When the (010) facet of Cs2TiF4Cl2 [#12] (6.9 Å thick) is calculated with HSE06, the ionization potential is 8.02 eV.
When Cs2Br2ClF3 [#156] is calculated with r2SCAN, the formation energy is -1.77 eV per atom.
When the (010) facet of CdGePAs [#9] (16.5 Å thick) is calculated with HSEsol, the electron affinity is 4.25 eV.
We ran PBEsol on the (110) surface of Pb3Sn2S3Se2 [I4mm] (11.8 Å film) and found that its theoretical smallest direct gap is 0.750 eV.
We ran vdW-DF on CaIn2 [#194] (remark: doubtful: it includes the strain energy of another functional's geometry) and found that its formation energy is -0.42 eV per atom.
When a sheet of indium(II) selenide is calculated with vdW-DF-C09 (remark: doubtful), the hole mass (harmonic mean over directions) is 4.308 m_e.
When BaAg3Sb2 [#12] is calculated with r2SCAN, the formation energy is -0.46 eV per atom.
We ran MACE-MPA-0 (machine-learned potential) on As substituting for Co in TaCo2Al [Fm-3m] (1 in 16) and found that its substitution energy is 2.20 eV.
When a sheet of ZrTi3Te8 [R-3m] (3 layers) is calculated with r2SCAN, the work function is 4.99 eV.
We ran SCAN+rVV10 on V_Ni⁰ (next to 3 Ga, 4 Ni, 3 Sc and 1 Ti) in ScTiNi4Ga2 [#187] (32-atom simulation cell, with respect to the elemental phases) (remark: doubtful: it includes the strain energy of another functional's geometry) and found that its formation energy is 1.36 eV.
When the (110) facet of Heusler TiCo2Al (4.1 Å thick) is calculated with PBEsol+SOC, the density of states within about 0.2 eV of the Fermi level is 0.708 states/eV per atom and the largest spin moment on one atom is 0.000 μB.
When the (110) facet of caesium hexafluoroplatinate(IV) [#225] (9.5 Å thick) is calculated with r2SCAN, the mean distance to the nearest neighbour is 2.208 Å, the distance between the film's outermost nuclei is 8.920 Å and the shortest distance between two atoms is 1.948 Å.
We ran HSE06 on H_O (site 2 of 3) in strontium tin oxide [#11] (on 1 of 18 sublattice sites) and found that its theoretical widest gap near the Fermi level is 1.941 eV, its theoretical gap between filled and empty levels is 1.328 eV, its net spin moment of the cell is 1 μB and its largest spin moment on one atom is 0.200 μB. Experiment gives undoped SrSnO3 (Pnma) a band gap of 4.0 eV (approximate value).
We ran r2SCAN on Y4Sc3InN8 [#160] and found that its lattice constant a is 3.347 Å and its lattice constant c is 65.08 Å.
When Sn5Ge3P8 [Cm] is calculated with r2SCAN+D3(BJ), the mean distance from Ge to its 4 nearest neighbours is 2.441 Å and the mean distance from Sn to its 4 nearest neighbours is 2.568 Å.
We ran r2SCAN on a sheet of TlNbOBr4 [C2] (2 layers) and found that its mean electron effective mass is 0.64 electron masses.